First-principles data

gaseous SiMe3Br, name: bromotrimethylsilane; ωB97M-V//ωB97X-D3(BJ) (remark: the ion is at best metastable); Si 3p AO contribution to the excess-electron MO (fragmented anion): 66 %; H 1s AO contribution to the excess-electron MO (fragmented anion): 10 %; Si 3s AO contribution to the excess-electron MO (fragmented anion): 9 %; C 2p AO contribution to the excess-electron MO (fragmented anion): 8 %; r_rms of the excess-electron orbital (fragmented anion): 1.9 Å